LC-ωPBE-D3(BJ)/SMD//B3LYP-D4 run on H3PO4-facilitated splitting of the Si–N linkage of Si(NH2)3-NH2 (a molecular model of silicon nitride) by water in aqueous media, 3 additional explicit water molecules, 1 M etchant, associative mechanism (remark: this method missed its lab check; ωB97M-V's Si-N barriers are far below those from measured etch rates) finished: effective activation Gibbs energy at 25 °C (maximum rise above the lowest preceding minimum, reactants included) = 37.2 kJ mol⁻¹, base-10 logarithm of the per-bond Eyring rate in s⁻¹ at 25 °C and an etchant concentration of 1 mol L⁻¹ = 6.3
DFT (r2SCAN) run on Ag (space group Fm-3m, No. 225), W_Ag at the (111) intrinsic stacking fault (remark: this method missed its lab check) finished: change in fault energy per 1% of sites, estimated for a dilute random solid solution = 2.6 mJ/m²
r²SCAN+rVV10//rev-vdW-DF2 run on the reaction Mo(PF3)4* → Mo(PF3)3* + PF3* on Si-terminated Mo3Si(110) (remark: the same calculation in rev-vdW-DF2 missed its lab check) finished: Ea from the adsorbed reactant = 1.13 eV
PBE0-D3(BJ) run on gas-phase reaction La(vinyl)Cl2 → LaCl2 + vinyl finished: La-C bond length to the leaving ligand in the reactant = 2.401 Å, sum of Wiberg-Mayer bond orders to the leaving ligand = 0.82, inverse compliance constant of the breaking bond = 160 N/m, Bader fragment charge of the leaving ligand before dissociation = -0.58 e, non-ZPE-corrected dissociation energy to fragments in their unrelaxed geometries = 362 kJ mol⁻¹
HSE06 ΔSCF on r²SCAN+rVV10 geometries run on pristine (110) facet of rutile-type TiO2, N atom (in C2H6N; bonded to 2 C, and to Ti of the surface) of the adsorbed product of the step SiMe3(NMe2) → SiMe3* + NMe2*, at a coverage of 0.87/nm² (remark: not checked against measurements; the product may have lower forms) finished: shift in nitrogen 1s binding energy from its value for N bonded to 2 C and one Si in N,N-dimethyltrimethylsilylamine vapour = -0.21 eV
ωB97M-V/SMD//B3LYP-D4 with 12 explicit outer waters run on aqueous C4H4O4²⁻, singlet; ligand, in any protonation state: succinate finished: mean total outer-water charge ⟨Q_IAO⟩ = -0.64 e
scalar-relativistic r²SCAN run on free pair of neutral oxygen and argon atoms, lowest-lying state found, measured from the free-atom dissociation limit (remark: not checked against measurements) finished: interaction energy at a separation of 0.35 Å = 957.6 eV, interaction energy at a separation of 0.4 Å = 693.5 eV, interaction energy at a separation of 0.45 Å = 520.6 eV, interaction energy at a separation of 0.5 Å = 400.2 eV, interaction energy at a separation of 0.6 Å = 234.3 eV, interaction energy at a separation of 0.7 Å = 131.8 eV
CCSD(T)//PBE0-D3(BJ) run on gas-phase reaction AlBr3(NCMe) → AlBr3 + MeCN, NCMe: acetonitrile finished: DH_298 (bond dissociation enthalpy) = 112.3 kJ mol⁻¹
r²SCAN+rVV10 run on AbA-BcB-CaC-AbA stacked 4-layer WS2, registry given bottom first, anions in caps (remark: not checked against measurements) finished: change in average atomic-site electrostatic potential from layer 1 to layer 2 (numbered from the bottom up) = -46.4 mV, transferred electron density Δn from layer 1 (lower) to layer 2 (upper) = 1.60 ×10¹² cm⁻², change in average atomic-site electrostatic potential from layer 2 to layer 3 (numbered from the bottom up) = -54.6 mV, transferred electron density Δn from layer 2 (lower) to layer 3 (upper) = 1.68 ×10¹² cm⁻², change in average atomic-site electrostatic potential from layer 3 to layer 4 (numbered from the bottom up) = -60.4 mV, transferred electron density Δn from layer 3 (lower) to layer 4 (upper) = 1.70 ×10¹² cm⁻²
DFT-PBEsol run on otherwise H-covered Si(001)-2×1, band of the rock of SiH3 bonded to Si (mixed with the motion of the slab's own bonds; 4 modes per cell) at the reacting site after the step Si2H6(g) → SiH3* + SiH3* (at the two atoms of one dimer (bare Si and bare Si)), 2.4 nm² cell (remark: not checked against measurements; the product may have lower forms; rough, from few k-points) finished: absolute IR intensity A per cell (E ∥ surface, both directions summed) = 41 km/mol
PBEsol ΔSCF on HSE06 geometries run on monoclinic HfO2(001) film on an amorphous SiO2 substrate, O atom (bonded to 3 Si at 1.82 to 1.83 Å; 5.0 Å from the defect's centre; 3.3 Å into the amorphous SiO2 from the interface) at an O vacancy (charge +2; 0.5 Å into the monoclinic HfO2 from the interface) in a stack (remark: atoms' shifts narrowly missed their lab check; one small model of the interface; atoms move off their sites; not converged with the cell's size) finished: O 1s BE shift vs. the same atom without the defect = 2.41 eV, initial-state O 1s binding energy shift relative to the same atom in the defect-free structure = 3.00 eV
LAK on r²SCAN geometries run on In-Ga-Zn oxide (amorphous, 3:1:2 metal atomic ratio), O atom (bonded to 1 In and 3 Zn; 3.25 Å from the defect) at interstitial H (charge -1; as a hydroxyl; nearest metals Ga at 2.3 Å, In at 2.7 Å, In at 2.7 Å, Zn at 3.1 Å and In at 3.2 Å) (remark: such values missed their lab check; a learned potential made the glass; metals trap two of the electrons, and in HSE06 such forms are almost never as stable as charge +1; includes a lasting rearrangement of the glass) finished: NQCC C_Q for ¹⁷O = 2.52 MHz
r²SCAN+rVV10 run on freestanding (-101)-oriented monoclinic HfO2 (P21/c) thin film with a thickness of 8 cation layers, 3 O per face in a 35 Å² surface unit cell, each replaced with 2 F (remark: not checked against measurements) finished: mean metal–ligand bond distance ⟨d⟩ in metal layer 1 numbered from the surface and averaged over the two faces = 2.031 Å, mean metal–ligand bond distance ⟨d⟩ in metal layer 2 numbered from the surface and averaged over the two faces = 2.136 Å, mean metal–ligand bond distance ⟨d⟩ in metal layer 3 numbered from the surface and averaged over the two faces = 2.124 Å, mean metal–ligand bond distance ⟨d⟩ in metal layer 4 numbered from the surface and averaged over the two faces = 2.125 Å
LAK + Landauer transport run on F at the asymmetric 70° grain boundary (10 -6 -4 1)/(8 -6 -2 -9) in hcp Ru, lowest arrangement found, 1.99 solute atoms per nm² (remark: the same calculation in r2SCAN missed its lab check on pure metals' clean boundaries; the solute changed the boundary's structure) finished: solute-induced increase in specific grain boundary resistance = 0.186 fΩ m², specific resistance = 0.951 fΩ m², mean electron reflection probability for incidence from the (10 -6 -4 1) grain = 57.5 %, mean electron reflection probability for incidence from the (8 -6 -2 -9) grain = 62.6 %, Landauer G/A = 0.6313 ×10¹⁵ S/m²
r²SCAN ΔSCF on r²SCAN+rVV10 geometries run on pristine TiN (100) facet, surface Ti atom (bonded to 5 N, and to C of the adsorbate; 0.1 Å below the adsorbate-free surface's top heavy atom) beside reacted SiMe3Cl (split into C3H9Si (on N and Ti) and Cl (on Ti)), at a coverage of 0.86/nm² (remark: its lab check passed, but had no case like this; its calibration, in a metal, may not carry over; other products may be lower) finished: binding energy of the Ti 2p3/2 photoemission line (zero at the Fermi level, calibrated using one measured line) = 454.70 eV
DFT (r2SCAN) run on amorphous In-Ga mixed oxide with a molar In-to-Ga ratio of 1:1, 36 Ga atoms, sample 1, generated by quenching, no defect introduced (remark: not checked against measurements; a learned potential made the glass) finished: initial-state Ga 1s core-level shift (CLS) from the mean binding energy of all Ga sites, averaged over the 21 with 4 O nearest neighbours = 0.05 eV, initial-state Ga 1s core-level shift (CLS) from the mean binding energy of all Ga sites, averaged over the 13 with 5 O nearest neighbours = -0.05 eV
DFT (LDA) run on vacancy-compensated Be-substituted B1-Al0.67Sc0.33N (dopant cation fraction 12.5%, 4.17% of N sites empty), zero stress, one Al26Sc16Be6N46 special quasirandom structure (SQS) (remark: not checked against measurements) finished: a lattice parameter = 4.185 Å
r²SCAN-D4//ωB97X-D3(BJ) run on process IrO2H(g) + e⁻ → Ir(O)H(g) + O⁺(g) + 2e⁻ (remark: not checked against measurements) finished: thermodynamic threshold (T = 0 K) = 19.81 eV
optB88-vdW//r²SCAN+rVV10 run on bare (110) face of tungsten, reaction [C2H3O2]* + MoCl5 → Cl* + [C2H3O2]MoCl4* at a full inhibitor layer of acetic acid (bound by AcOH → C2H3O2* + ½ H2; 7.4 per nm²), cell footprint 1.48 nm² (remark: not checked against measurements) finished: ΔE‡ relative to the separated reactants = 1.27 eV, reaction energy from the separated reactants to the adsorbed products = -0.52 eV
r²SCAN + spin-orbit coupling + Boltzmann transport with a constant mean free path run on B20 PtAl (space group P2_13, No. 198), r2SCAN-optimized geometry (remark: not checked against measurements) finished: transverse ordinary magnetoresistance Δρ/ρ0 (three-axis mean, B × mean free path = 100 T·nm) = 2.4 %, transverse ordinary magnetoresistance Δρ/ρ0 (three-axis mean, B × mean free path = 1000 T·nm) = 86 %, orbital contribution to the longitudinal magnetoresistance at Bλ = 100 T nm, averaged over x, y and z = 0.41 %, orbital contribution to the longitudinal magnetoresistance at Bλ = 1000 T nm, averaged over x, y and z = 6.8 %
RPBE-D3//r²SCAN+rVV10 run on SiMe2Cl2 adsorbed on α-cristobalite SiO2(101) with 4.9 single silanols per nm², associative (non-dissociative) adsorption at 0.61 nm⁻² (remark: the same calculation in r2SCAN+rVV10 missed its lab check) finished: E_ads (negative for stable adsorption) = -0.47 eV
hybrid DFT (HSE06) run on N vacancy close to the Si(001)/Si4O5N2 interface, layer: amorphous Si4O5N2, distance from interface 1: 1.7 Å, bonded atoms: 3 Si (remark: one site in one model) finished: M_tot (spin) for charge state -1 = 0.00 Bohr magnetons, shortest Si-Si distance across the vacancy in charge state -1 = 2.30 Å
r²SCAN+rVV10 run on ZrO2 (polar orthorhombic, Pca2_1) co-doped with Gd on 6.25% and Ti on 3.12% of cation sites, with charge-compensating vacancies on 1.56% of the O sublattice, stress-free, one Zr29Gd2TiO63 SQS, homogeneous ferroelectric reversal, oxygen shifting across the cation planes via the Pbcm phase (remark: 4f levels left out) finished: saddle-point volume per cation site = 33.62 Å^3, calculated bandgap (at the transition state) = 3.38 eV
ωB97M-V/C-PCM//B3LYP-D4 run on the aqueous cleavage of the Si-N bond of Si(NH2)3-NHSiH3 (a cluster model of silicon nitride) by HF2⁻ with NH4⁺, 3 further explicit waters, etchant at 1 mol/L, its parts already together, associative path (remark: this method missed its lab check; the change with temperature is unreliable; probably overstates the barrier, as another protonated group would leave first; ωB97M-V's Si-N barriers are far below those from measured etch rates) finished: lg(k/s⁻¹) per bond from Eyring theory at 80 °C and c(preassociated etchant) = 1 mol/L = 5.9
r²SCAN-D4/SMD//B3LYP-D4 run on Si–O bond cleavage in SiH2(OSiH3)–OSiH3 (HSQ cluster model) by H2O in aqueous solution, extra explicit H2O: 3, medium: pure water, mechanism: associative (remark: this method missed its lab check; in ωB97M-V/SMD it lies below a neighboring minimum, so is no barrier from that side; the vibrations don't confirm a saddle) finished: free energy of the Si–O bond-forming transition state TS1 relative to the isolated reactants at 25 °C = 43.1 kJ mol⁻¹
ωB97M-V//ωB97X-D3(BJ) run on gaseous Hf(NMe2)(NEtMe), name: (dimethylamido)(ethylmethylamido)hafnium (remark: not checked against measurements) finished: adiabatic IP (cation undergoes rearrangement) = 5.56 eV
ωB97M-V/C-PCM//B3LYP-D4 run on aqueous Si–N cleavage in a silicon nitride cluster model (ring Si(NH2)2NH(SiH2NH)2, site Si(NH2)2-NH, etching species HF2⁻), 3 additional explicit water molecules, 1 M etchant, associative mechanism (remark: this method missed its lab check) finished: Gibbs energy ΔG of the post-reactive complex relative to the reactants at infinite separation (25 °C) = -53.0 kJ mol⁻¹
detailed balance with unit sticking on rev-vdW-DF2 run on Mo(111) with adsorbed NHNH (remark: this method missed its lab check on binding energies) finished: base-10 logarithm of the desorption rate constant in s⁻¹ at 200 °C = -14.5, base-10 logarithm of the desorption rate constant in s⁻¹ at 300 °C = -9.0, base-10 logarithm of the desorption rate constant in s⁻¹ at 400 °C = -5.2
DFT (r2SCAN) run on a random fcc Cu0.75Au0.25 alloy finished: a0 = 3.744 Å, mean Au-Au bond length = 2.793 Å, average Au-Cu bond length = 2.675 Å, mean Cu-Cu bond length = 2.617 Å
rev-vdW-DF2 on r²SCAN+rVV10 geometries run on single Ir atom on free-standing ML 1T-ZrS2 with a top-bottom S vacancy pair at the shortest possible separation (remark: not checked against measurements; the empty opening is metastable; leaving the opening costs more) finished: penetration barrier through the sheet from the landing site = 1.54 eV
RPBE run on nickel silicide Ni3Si (space group Pm-3m, No. 221), V_Si center (remark: the same calculation in r2SCAN missed its lab check on diffusion in compounds; uses lower magnetic states in which it wasn't relaxed) finished: effective defect formation energy in the stoichiometric compound at 300 °C = 1.94 eV
DFT (r2SCAN) run on a-InGaZnO4 (cooling rate 270 K/ps), Zn atom (bonded to 4 O; 3.00 Å from the defect) at interstitial H (charge -1; as a hydroxyl; nearest metals Ga at 2.4 Å, In at 2.6 Å, In at 2.6 Å, Zn at 3.0 Å and Ga at 3.2 Å) (remark: not checked against measurements; a learned potential made the glass; it may ionize in a larger cell; metals trap two of the electrons, and in HSE06 such forms are almost never as stable as charge +1; includes a lasting rearrangement of the glass; without the cell's charged background, about 0.2 eV higher per unit of positive charge; with the core hole its sign may differ) finished: initial-state Zn 1s core-level binding energy shift relative to the Zn average in the defect-free film = 0.05 eV, initial-state zinc 1s core-electron binding energy minus that of the same atom without the defect = 0.64 eV